DFT results

PET-OMat-S (machine-learned potential) run on BaAl2As2 in R-3m finished: G_H = 35.18 GPa, isotropic Young's modulus in the Voigt–Reuss–Hill (VRH) scheme = 86.10 GPa, C11 = 102.2 GPa, C12 = 23.09 GPa, C13 = 29.99 GPa, C33 = 96.65 GPa